Simulation summary

Formula; Symmetry; Case; Method; Remark; Result
Si4Ge3C; P-43m; -; PET-OMat-S (machine-learned potential); -; atomic volume 18.4 A^3/atom
Tl2SnTe; I-42d; -; PET-OMat-S (machine-learned potential); -; formation enthalpy 0.01 eV/atom
RbInC2O6; R-3; -; SevenNet-0 (machine-learned potential); -; atomic volume 14.9 A^3/atom
ordered PbSe0.8Te0.2; R-3m; -; PBEsol; -; "G_VRH 29.50 GPa; E_VRH 74.36 GPa; elastic constant C11 89.58 GPa; elastic constant C12 25.63 GPa; elastic constant C13 40.39 GPa"
ZrPtPdIn; F-43m; -; HSE06; without LO-TO splitting; maximum zone-center phonon frequency (no LO-TO splitting) 169 1/cm
Mg2LaCu2; I4/mmm; on the lattice of Mg2LaPt2; r2SCAN; -; "mean nearest-neighbour distance 2.747 Å; avg. NN distance at the Cu site (5 neighbors) 2.719 Å"
ZrVP; P-62m; on the lattice of ZrMoP; PBEsol; -; "D(E) averaged from about 0.2 eV below to about 0.2 eV above EF 0.902 states/eV per atom; degree of spin polarisation around EF -31.00 %; maximum local spin moment 0.860 Bohr magnetons"
Hg3S2Se; P31m; on the lattice of Cd3S2Se; TASK; -; calculated direct band gap 0.174 eV
La2CaTiO6; R-3; -; PBEsol; -; "G_VRH 50.45 GPa; E_VRH 133.1 GPa; elastic constant C11 237.4 GPa; elastic constant C12 98.23 GPa; elastic constant C13 58.87 GPa"
Ba2LuBiO6; R-3; -; SevenNet-l3i5+D3(BJ) (machine-learned potential); -; formation enthalpy -2.57 eV/atom
Li4IrO4; C2/m; -; PBEsol; not the ground state; magnetization M 0.33 Bohr magnetons per atom
Ca2HfTaN4; P2/m; -; BEEF-vdW; -; atomic volume 12.7 A^3/atom
RbZnLuBr6; P312; -; r2SCAN; without LO-TO splitting; maximum zone-center phonon frequency (no LO-TO splitting) 184 1/cm
In2Al2GaSb4As; Imm2; -; B3LYP; -; calculated energy gap 0.95 eV
Ag9Cu; P4/mmm; -; r2SCAN; without LO-TO splitting; maximum zone-center phonon frequency (no LO-TO splitting) 185 1/cm
YSc4InN6; P3m1; -; r2SCAN; -; effective mass of electrons 0.39 mₑ